According to r²SCAN+rVV10//rev-vdW-DF2, breakdown of CHCCHC already adsorbed on nickel (111) into CCHC* and CH* (remark: the same calculation in rev-vdW-DF2 missed its lab check) has an activation energy from the adsorbed reactant of 1.41 eV.
According to ωB97M-V//ωB97X-D3(BJ), the formation of the PtBr⁺/O⁻ ion pair in electron collisions with free PtOBr molecules (remark: not checked against measurements; unsure, as CCSD(T) disagrees; a ground state's spin is unsure; spin-contaminated) has a thermochemical threshold at 0 K of 11.39 eV.
According to rev-vdW-DF2 on r²SCAN+rVV10 geometries, the reaction Si-CH3 + HCl → Si-Cl + CH4 of one molecule with one Si-CH3 bond in organosilicate glass (SiCOH) with CH3/Si = 2/3 (Si27C18O45H54 model) (1.84 Å bond selected for a low-energy activated complex, first shell of 3 O and 1 C for the attacked Si, 3 H and 1 Si for the leaving C, Si–C–neighbor angles 109°, 112°, 112°) (remark: the same calculation in r2SCAN+rVV10 missed its lab check on reaction energies; the glass is a bond-switching model) has a ΔEr (free gas + empty glass → reacted glass + free gaseous byproduct, < 0 if favorable) of -1.02 eV.
At the transition-state theory on optB88-vdW//r²SCAN+rVV10 level, (1-ethyl-1,4-cyclohexadiene)(ethylbenzene)ruthenium adsorbed on a full inhibitor layer of trimethoxy(propyl)silane (bound by Si(nPr)(OMe)3 → SiC6H15O3* + ½ H2; 1.9 per nm²) on bare Ru(0001) (1.57 nm² cell, gas at 10 Pa) (remark: not checked against measurements; with estimated vibrations) shows a log10(θ) at adsorption-desorption equilibrium for the intact molecule, 250 °C, reactions ignored of -5.9.
At the rev-vdW-DF2//r²SCAN+rVV10 level, the reaction PH3(g) → PH2* + H* (dissociative adsorption) at the two atoms of one dimer (bare Si and bare Si) on clean 2×1-reconstructed Si(001) surface with one P impurity just beneath the reaction site (lateral cell area of 2.36 nm²) (remark: r2SCAN+rVV10 missed its lab check on barriers; the adsorbed state is at another site) shows a ΔE‡ (from the adsorbed state) of 0.70 eV.
According to PBEsol + a Boltzmann size-effect model, ReBe2 (P63/mmc) (averaged over orientations, single crystal with fully diffuse surfaces) (remark: not checked against measurements; its bulk resistivity comes from a calculation that missed its lab check) has a ρ(295 K) of a square wire, w = h = 5 nm of 34.6 micro-ohm cm, a ρ(295 K) of a square wire, w = h = 10 nm of 24.5 micro-ohm cm, a ρ(295 K) of a square wire, w = h = 20 nm of 19.5 micro-ohm cm and a ρ(295 K) of a square wire, w = h = 50 nm of 16.7 micro-ohm cm.
According to HSE06 hybrid DFT, interstitial N in HfZrO4 (Pc) (polar orthorhombic phase, Hf and Zr in alternate (001) planes, charge 0, spin 1/2, about C1 symmetry, nucleus: O with 1 N at 1.34 Å, 2 Zr at 2.10 to 2.16 Å and 1 Hf at 2.74 Å, 1.34 Å from the atom with the most spin) has a ¹⁷O isotropic hyperfine coupling constant of -19.2 MHz, an axial component of the ¹⁷O hyperfine tensor, (A∥ − A_iso)/2 of -33.9 MHz, a CQ(¹⁷O) of -9.68 MHz, an EFG asymmetry (Vxx − Vyy)/Vzz of 0.39, a net spin within the atom's Voronoi cell of 0.185 electrons and an atomic s spin population ρs (PAW sphere) of 0.003 electrons.
According to r²SCAN on r²SCAN+rVV10 geometries, a slab model of the tetragonal HfO2 (101) surface (P42/nmc, free-standing, 5 cation layers) (Miller indices referred to a 3.6 × 3.6 × 5.2 Å cell, 4 HF adsorbed per 45 Å² surface cell on each side) (remark: not checked against measurements; it may have no barrier to the lower form; only metastable) has a specific surface energy (mean of both faces, relative to the crystal and free HF at 0 K) of -1.06 J m⁻², an energy measured from the monoclinic (P21/c) bulk and a reservoir of free HF at 0 K of -147.3 meV per cation and an E_ads per HF on the clean slab (negative if exothermic) of -1.655 eV.